DFT results

In2CuAgTe2Se2 (C2, No. 5), T/K = 300 by r²SCAN+rVV10 → lattice thermal conductivity (a) 2.1 W/(m K), lattice thermal conductivity (b) 1.8 W/(m K), lattice thermal conductivity (c) 2.2 W/(m K)
Mo$_{3}$WS$_{8}$ (P-6m2), at T = 600 K by r²SCAN+rVV10 → lattice thermal conductivity (a) 62 W/(m K), lattice thermal conductivity (b) 62 W/(m K), lattice thermal conductivity (c) 0.72 W/(m K)
TiSn9O20 (C2/m), at 300 K by r2SCAN → lattice thermal conductivity 24 W/(m K), isotopically pure lattice thermal conductivity 24 W/(m K), lattice thermal conductivity in 100 nm grains 13 W/(m K), lattice thermal diffusivity 9.2 mm²/s, isochoric heat capacity 2.58 MJ/(m³ K), heat capacity weighted anharmonic linewidth percent of frequency 0.97
CaAl4O7 (C2/c), at 600 K by r2SCAN → lattice thermal conductivity 5.1 W/(m K), isotopically pure lattice thermal conductivity 5.1 W/(m K), lattice thermal conductivity in 100 nm grains 4.2 W/(m K), lattice thermal diffusivity 1.7 mm²/s, isochoric heat capacity 2.94 MJ/(m³ K), heat capacity weighted anharmonic linewidth percent of frequency 2.5
AgHgF4 (I4/mcm), at 300 K by r2SCAN → lattice thermal conductivity (a) 2.0 W/(m K), lattice thermal conductivity (b) 2.0 W/(m K), lattice thermal conductivity (c) 2.2 W/(m K)
α-W$_{2}$GdKO$_{8}$, at T = 600 K by r2SCAN → lattice thermal conductivity (a) 1.4 W/(m K), lattice thermal conductivity (b) 1.2 W/(m K), lattice thermal conductivity (c) 1.9 W/(m K)
RbV5S8 (Cm), at 600 K by r2SCAN → lattice thermal conductivity 2.1 W/(m K), isotopically pure lattice thermal conductivity 2.1 W/(m K), lattice thermal conductivity in 100 nm grains 1.7 W/(m K), lattice thermal diffusivity 0.95 mm²/s, isochoric heat capacity 2.16 MJ/(m³ K), heat capacity weighted anharmonic linewidth percent of frequency 3.0
CaSr$_{3}$Se$_{4}$ (Cmmm), at T = 600 K by r²SCAN+rVV10 → lattice thermal conductivity 4.3 W/(m K), isotopically pure lattice thermal conductivity 4.3 W/(m K), lattice thermal conductivity in 100 nm grains 3.0 W/(m K), lattice thermal diffusivity 3.0 mm²/s, isochoric heat capacity 1.40 MJ/(m³ K), heat capacity weighted anharmonic linewidth percent of frequency 2.2
LaMo$_{3}$B$_{4}$O$_{12}$ (R32), at T = 600 K by r²SCAN+U → lattice thermal conductivity 1.8 W/(m K), isotopically pure lattice thermal conductivity 1.8 W/(m K), lattice thermal conductivity in 100 nm grains 1.6 W/(m K), lattice thermal diffusivity 0.56 mm²/s, isochoric heat capacity 3.11 MJ/(m³ K), heat capacity weighted anharmonic linewidth percent of frequency 5.4
σ-Ta2Al (P42/mnm), at 600 K by r2SCAN (remark: metallic, and in good metals electrons carry most of the heat; the lattice part leaves out scattering by electrons, so may be too high) → lattice thermal conductivity 9.9 W/(m K), isotopically pure lattice thermal conductivity 9.9 W/(m K), lattice thermal conductivity in 100 nm grains 6.2 W/(m K), lattice thermal diffusivity 4.1 mm²/s, isochoric heat capacity 2.39 MJ/(m³ K), heat capacity weighted anharmonic linewidth percent of frequency 0.84
FeY$_{3}$O$_{6}$ (Cmc2$_{1}$), at T = 600 K by r²SCAN+U → lattice thermal conductivity (a) 2.7 W/(m K), lattice thermal conductivity (b) 2.3 W/(m K), lattice thermal conductivity (c) 3.7 W/(m K)
Ga$_{5}$P$_{3}$Te$_{3}$ (Pmm2), at T = 600 K by r²SCAN+rVV10 → lattice thermal conductivity 3.5 W/(m K), isotopically pure lattice thermal conductivity 3.5 W/(m K), lattice thermal conductivity in 100 nm grains 2.6 W/(m K), lattice thermal diffusivity 2.1 mm²/s, isochoric heat capacity 1.65 MJ/(m³ K), heat capacity weighted anharmonic linewidth percent of frequency 1.7
CaCuGe2O6 (P21/c), at 600 K by r2SCAN → lattice thermal conductivity 2.0 W/(m K), isotopically pure lattice thermal conductivity 2.0 W/(m K), lattice thermal conductivity in 100 nm grains 1.9 W/(m K), lattice thermal diffusivity 0.62 mm²/s, isochoric heat capacity 3.23 MJ/(m³ K), heat capacity weighted anharmonic linewidth percent of frequency 5.0
Cr$_{2}$ZnBaO$_{8}$ (R-3), at T = 600 K by r2SCAN → lattice thermal conductivity 1.2 W/(m K), isotopically pure lattice thermal conductivity 1.2 W/(m K), lattice thermal conductivity in 100 nm grains 1.1 W/(m K), lattice thermal diffusivity 0.42 mm²/s, isochoric heat capacity 2.80 MJ/(m³ K), heat capacity weighted anharmonic linewidth percent of frequency 7.6
Sc$_{7}$BCl$_{12}$ (R3), at T = 300 K by r2SCAN → lattice thermal conductivity 2.1 W/(m K), isotopically pure lattice thermal conductivity 2.2 W/(m K), lattice thermal conductivity in 100 nm grains 1.6 W/(m K), lattice thermal diffusivity 1.3 mm²/s, isochoric heat capacity 1.71 MJ/(m³ K), heat capacity weighted anharmonic linewidth percent of frequency 1.5
Mo$_{3}$Ba$_{2}$O$_{10}$ (C2/m), at T = 300 K by r²SCAN+U → lattice thermal conductivity 1.4 W/(m K), isotopically pure lattice thermal conductivity 1.5 W/(m K), lattice thermal conductivity in 100 nm grains 1.3 W/(m K), lattice thermal diffusivity 0.61 mm²/s, isochoric heat capacity 2.36 MJ/(m³ K), heat capacity weighted anharmonic linewidth percent of frequency 4.5